| crystal | symmetry | case | lab value | method | remark | conduction-band effective mass [m_0] |
|---|---|---|---|---|---|---|
| trigonal Be4 Cd1 Te5 | P3m1 | - | - | r2SCAN meta-GGA | - | 0.66 |
| N-Nb2O5 | C2/m | +2% biaxial strain in the (001) plane | Nb2O5 (α): electron mass 4 m_e (oxygen-deficient, n-type, Seebeck effect) | HISS | - | 0.82 |
| tetragonal Ca3 In2 O6 | I4/mmm | - | - | LAK | - | 0.33 |
| monoclinic Ca1 Hf3 O9 Sr2 | Pm | - | - | r2SCAN meta-GGA | - | 0.71 |
| cubic LiBC₄N₄ (LiTCB) | P4̄3m | - | - | HSE06 hybrid DFT | - | 2.15 |
| B5PAs3Sb | R3m | - | - | GFN1-xTB (tight binding) | - | 0.36 |
| trigonal Al1 Fe1 H6 K1 | P312 | - | - | r2SCAN meta-GGA | - | 1.44 |
| orthorhombic Au1 Cl1 S2 | C222₁ | -0.5% uniaxial strain parallel to [100] | - | PBEsol+D3 | - | 0.43 |
| ScGe2SbTe5 | P3m1 | at 2 GPa | - | rev-vdW-DF2 | doubtful: the gap is so narrow that the bands may be inverted | 0.51 |
| C4F6 | R-3m | at 6 GPa | - | r2SCAN+D3(BJ) | doubtful | 3.08 |
| triclinic C₂₀H₂₈S₄ | P1̄ | - | - | TM | - | 1.35 |
| S | Pnnm | at 1.5 GPa | - | rev-vdW-DF2 | - | 0.50 |
| NaLiTlPO4 | I-4 | - | - | r2SCAN+D3(BJ) | - | 0.69 |
| tetragonal Ag3 F7 Zn2 | I4/mmm | 8 GPa | - | optB88-vdW | - | 0.40 |
| tetragonal Pt4 Sb4 Zr3 | I4̄2m | - | - | r2SCAN+D3(BJ) | - | 0.46 |
| CsRb3Cd4O2S4 | P1 | on the lattice of CsRb3Cd4O2Se4 | - | DFT (PBEsol) | - | 0.24 |
| triclinic Ca1 Ga2 P4 Sr2 | P1 | +1% uniaxial strain parallel to [100] | - | DFT (PBEsol) | - | 0.39 |
| CsZn2I5 | C2 | - | - | AM05 | - | 0.40 |
| monoclinic C₅H₄N₂O₂ | P2₁/m | 3 GPa | - | rVV10 | doubtful | 2.88 |
| triclinic Ge1 Se3 Tl2 | P1̄ | ε_biax = +0.75% in the (001) plane | - | HSE06 hybrid DFT | doubtful | 0.43 |
| rhombohedral Cd1 Pb2 Sn1 Te4 | R3m | - | - | DFT-LDA | doubtful: the gap is so narrow that the bands may be inverted | 0.16 |
| rhombohedral ordered In₀.₅Ga₀.₂₅Al₀.₂₅P | R3m | ε_biax = -1.6% in the (0001) plane | - | LAK | - | 0.18 |
| CdZn5SSe5 | P3m1 | -2.4% uniaxial strain along [11-20] | - | r2SCAN meta-GGA | - | 0.13 |
| orthorhombic Cd4 Mg1 Te7 Zn2 | Imm2 | -1% uniaxial strain parallel to [100] | - | r2SCAN meta-GGA | - | 0.11 |
| In3Ga2P5 | I-4m2 | - | - | DFT-LDA | - | 0.06 |
| orthorhombic Al₄CO₄ (aluminium tetraoxycarbide) | Cmc2₁ | sheared by +4.5% between the [010] and [100] axes | - | LAK | - | 0.40 |
| monoclinic SOCl₂ (sulfurous oxychloride) | P2₁/m | - | - | r2SCAN+D3(BJ) | doubtful | 2.46 |
| monoclinic BiS₂ (bismuth disulfide) | C2/m | - | - | r2SCAN+D3(BJ) | - | 0.25 |
| orthorhombic Se5 V2 | Pmmn | - | - | HSE06+D3(BJ) | - | 0.84 |
| cubic Cs3 H1 O4 S1 | P4̄3m | - | - | r2SCAN+rVV10 | - | 0.52 |
| trigonal As1 Ba1 O6 Sb1 | P3̄1m | - | - | AM05 | - | 0.58 |
| rhombohedral Al1 Bi1 Cl6 | R3̄ | - | - | TASK | - | 1.11 |